According to r²SCAN, a S-on-P substitution (SP) in hexagonal SrCuP (strontium copper phosphide) in P63/mmc (sublattice concentration 1/8) has a ΔE_sub of -0.24 eV.